| Crystal | System | Theory | Shortest O_ads–Ta_surf bond distance [Å] |
|---|---|---|---|
| enolic acetylacetone molecule adsorbed on a clean TaC(100) slab | molecular adsorption, coverage 0.78 nm⁻² | rev-vdW-DF2 | 2.10 |